Simulation summary

| Crystal | Case | Functional | Remark | Result |
|---|---|---|---|---|
| OH-terminated amorphous SiO₂ (4.1 OH nm⁻²) | MoO2Cl2 adsorbed on a full inhibitor layer of methanesulfonic acid (bound by MeSO3H + OH* → CH3SO3* + H2O; 3.4 per nm²), 1.45 nm² cell, gas at 10 Pa | transition-state theory on optB88-vdW//r2SCAN+rVV10 | not checked against measurements; one patch of a glass that a learned potential made; the slab has a lower form; with estimated vibrations | log10 of the equilibrium fractional coverage by the intact molecule at 400 °C, ignoring reactions -8.1 |
| clean Mo(110) surface | H2O adsorbed on a full inhibitor layer of acetic acid (bound by AcOH → C2H3O* + O* + ½ H2; 3.9 per nm²), 1.54 nm² cell, gas at 10 Pa | transition-state theory on rev-vdW-DF2//r2SCAN+rVV10 | r2SCAN+rVV10 missed its lab check on layers' densities and losses | log10 of the equilibrium fractional coverage by the intact molecule at 250 °C, ignoring reactions -7.1 |
| OH-terminated amorphous Al₂O₃ (7.2 OH nm⁻²) | dichlorodimethylsilane adsorbed, 1.11 nm² cell, gas at 10 Pa | transition-state theory on optB88-vdW//r2SCAN+rVV10 | not checked against measurements; one patch of a glass that a learned potential made; the slab has a lower form | log10 of the equilibrium fractional coverage by the intact molecule at 250 °C, ignoring reactions -5.0 |
| clean W(110) surface | MoO2Cl2 adsorbed on a full inhibitor layer of dichlorodimethylsilane (bound by SiMe2Cl2 → SiC2H6* + 2 Cl*; 2.0 per nm²), 1.48 nm² cell, gas at 10 Pa | transition-state theory on r2SCAN+rVV10 | not checked against measurements; the inhibitors move aside, over an unknown barrier; with estimated vibrations | log10 of the equilibrium fractional coverage by the intact molecule at 400 °C, ignoring reactions 0.0 |
| bare Ru(0001) | HfCl4 adsorbed on a full inhibitor layer of isopropanol (bound by iPrOH → C3H7O* + ½ H2; 3.8 per nm²), less one molecule per cell,, 1.57 nm² cell, gas at 10 Pa | transition-state theory on optB88-vdW//r2SCAN+rVV10 | not checked against measurements; the inhibitors move aside, over an unknown barrier; with estimated vibrations | log10 of the equilibrium fractional coverage by the intact molecule at 250 °C, ignoring reactions 0.0 |
| clean Cu(111) surface | tetrakis(dimethylamido)hafnium adsorbed on a full inhibitor layer of ethanol (bound by EtOH → C2H5O* + ½ H2; 4.7 per nm²), 1.48 nm² cell, gas at 10 Pa | transition-state theory on r2SCAN+rVV10 | not checked against measurements; with estimated vibrations | log10 of the equilibrium fractional coverage by the intact molecule at 250 °C, ignoring reactions -9.9 |
| amorphous HfO2 with 6.7 OH per nm² | methanesulfonic acid adsorbed, 1.19 nm² cell, gas at 10 Pa | transition-state theory on rev-vdW-DF2//r2SCAN+rVV10 | not checked against measurements; one patch of a glass that a learned potential made | log10 of the equilibrium fractional coverage by the intact molecule at 250 °C, ignoring reactions -4.0 |
| a-Si₃N₄ with an areal density of 4.3 per nm² for NH₂ and 4.3 per nm² for NH | Mo(CO)6 adsorbed on a full inhibitor layer of HCOOH (bound by HCOOH + NH2* → CHO2* + NH3; 4.3 per nm²), 1.16 nm² cell, gas at 10 Pa | transition-state theory on ωB97M-V//r2SCAN+rVV10 | not checked against measurements; one patch of a glass that a learned potential made; the slab has a lower form; with estimated vibrations | log10 of the equilibrium fractional coverage by the intact molecule at 250 °C, ignoring reactions -7.4 |
| clean TiN (100) facet | MoOCl4 adsorbed on a full inhibitor layer of acetylacetone (enol) (bound by Hacac → C5H7O2* + ½ H2; 3.4 per nm²), less one molecule per cell,, 1.78 nm² cell, gas at 10 Pa | transition-state theory on r2SCAN+rVV10 | not checked against measurements; its electronic state is in doubt; with estimated vibrations | log10 of the equilibrium fractional coverage by the intact molecule at 400 °C, ignoring reactions 0.0 |
| OH-terminated amorphous Ta₂O₅ (4.7 OH nm⁻²) | (2,4-dimethylpentadienyl)(ethylcyclopentadienyl)ruthenium adsorbed, 1.27 nm² cell, gas at 10 Pa | transition-state theory on r2SCAN+rVV10 | not checked against measurements; one patch of a glass that a learned potential made; the slab has a lower form | log10 of the equilibrium fractional coverage by the intact molecule at 250 °C, ignoring reactions -1.7 |
| hydroxylated monoclinic ZrO₂(1̄11) facet bearing 4.5 bridging OH groups per square nanometer | MoO2Cl2 adsorbed on a full inhibitor layer of butylphosphonic acid (bound by BuPO3H2 + OH* → PC4H10O3* + H2O; 4.5 per nm²), 1.33 nm² cell, gas at 10 Pa | transition-state theory on optB88-vdW//r2SCAN+rVV10 | not checked against measurements; the reference layer relaxed to a lower form; with estimated vibrations | log10 of the equilibrium fractional coverage by the intact molecule at 400 °C, ignoring reactions -8.5 |
| dimerized Si(100)-(2×1) slab bearing one OH per dimer along one side of the row and one H per dimer along the other | (dimethylamino)trimethylsilane adsorbed, 1.18 nm² cell, gas at 10 Pa | transition-state theory on optB88-vdW//r2SCAN+rVV10 | not checked against measurements | log10 of the equilibrium fractional coverage by the intact molecule at 250 °C, ignoring reactions -5.2 |